formula  symmetry  functional  remark  result
CdP₂(100) grown on Cs₂TeCl₆(111), coincidence cell 2  -  r2SCAN+rVV10  -  work of separation 0.264 J/m²; shortest distance across 2.78 Å; interface dipole 0.802 eV
Co₃Sr/amorphous HfSiO₄  -  r²SCAN  a learned potential made the glass; this method failed a lab check: effective work function on HfO₂  effective work function 3.69 eV
CdZnTe₂(001) [zincblende (100)]/CsH(100) interface  -  r2SCAN+rVV10 with HSE06 band edges  -  valence offset (film less substrate) 1.09 eV; conduction offset (film less substrate) -0.600 eV
P63/m Si3N4(11-20) on R-3m AgScO2(0001)  -  r2SCAN+rVV10  -  work of separation 1.60 J/m²; shortest distance across 2.06 Å; interface dipole 3.56 eV
Hf(0001) contact to Cu₂CdSiTe₄(103)  -  r2SCAN+rVV10 with HSE06 band edges  this method failed a lab check: a barrier's change between two metals on one substrate  electron barrier 0.708 eV; hole barrier 0.432 eV
ScAl₃(110) grown on YScO₃(001)  -  r2SCAN+rVV10  this method failed a lab check: work of separation  work of separation 2.13 J/m²
PtCoO₂(112̄0) grown on Na₄OI₂(001)  -  r2SCAN+rVV10  -  shortest distance across 2.39 Å; interface dipole 0.969 eV
cubic GeTe(110) grown on TiPtSn(110)  -  r2SCAN+rVV10  -  work of separation 1.82 J/m²; shortest distance across 2.64 Å; interface dipole 0.175 eV
Zn₀.₇₅Hg₀.₂₅Te/CdSe heterojunction, strained to GaSb (001)  -  HSE06+SOC  -  electron barrier from the first layer into the second -0.826 eV; hole barrier from the first layer into the second 0.935 eV; computed first layer's gap 1.28 eV; computed second layer's gap 1.39 eV
P4/nmm HfSiS(001) on Cmc21 SrBi2Ta2O9(100)  -  r2SCAN+rVV10 with HSE06 band edges  this method failed a lab check: a barrier's change between two metals on one substrate  electron barrier 0.342 eV; hole barrier 3.39 eV
(1 0 1)-oriented orthorhombic Mn₄FeCo₃ surface  Immm  r²SCAN  -  work function 3.78 eV
TaSi₂/Ga₂AsP(001) Schottky junction  -  r2SCAN with HSE06 band edges  this method failed a lab check: a barrier's change between two contacts on one III–V crystal; this method failed a lab check: a barrier's change between two nitrides or other such compounds on Si or Ge  electron barrier 0.943 eV; hole barrier 0.865 eV
1L SnO/Zn(0001)  -  r2SCAN+rVV10  -  unrelaxed work of separation 0.421 J/m²; spacing 3.16 Å; work function of the contact 4.31 eV; change of vacuum level on adding the sheet -0.573 eV
RbCl(100) grown on AgScSe₂(101̄0)  -  r2SCAN+rVV10  -  work of separation 0.268 J/m²; shortest distance across 2.48 Å; interface dipole -1.34 eV
Ag(111) grown on Si₂CN₄(100)  -  r2SCAN+rVV10  this method failed a lab check: work of separation  work of separation 0.896 J/m²
WZr/amorphous SiO₂  -  r2SCAN with HSE06 band edges  a learned potential made the glass; doubtful  hole barrier 5.51 eV
RbTmO₂(0001)/KTaO₃(100) interface  -  r2SCAN+rVV10 with HSE06 band edges  4f levels left out  valence offset (film less substrate) 2.91 eV; conduction offset (film less substrate) 4.60 eV
Rh(001) deposited on corundum-structured Al₂O₃(112̄0)  -  r2SCAN+rVV10 with HSE06 band edges  -  electron barrier 3.64 eV
1L GeS/Zr(101̄0)  -  r2SCAN+rVV10 with HSE06 band edges  the sheet didn't stay whole; this method failed a lab check: a barrier's change between two contacts, against spectra  electron barrier 1.46 eV; hole barrier 0.939 eV
MgGeAs₂(001)/CsGeI₃(112̄0) interface  -  r2SCAN+rVV10 with HSE06 band edges  -  valence offset (film less substrate) -0.809 eV; conduction offset (film less substrate) -0.364 eV
In0.375Ga0.625As/In0.1875Al0.1875Ga0.625As0.4375P0.5625 on In0.25Al0.75As(001)  -  HSE06+SOC  -  electron barrier from the first layer into the second 0.582 eV; hole barrier from the first layer into the second 0.265 eV; computed first layer's gap 0.764 eV; computed second layer's gap 1.61 eV
YZn(100) grown on cubic TaN(100)  -  r2SCAN+rVV10  -  work of separation 2.70 J/m²; shortest distance across 2.39 Å; contact potential 0.130 eV
Ni₃Sn₄(001) grown on SnF₃(100)  -  r2SCAN+rVV10  -  shortest distance across 2.10 Å; interface dipole -0.263 eV
TaO₂(100) grown on Mo₂N(101)  -  r2SCAN+rVV10  -  shortest distance across 2.02 Å; contact potential 0.604 eV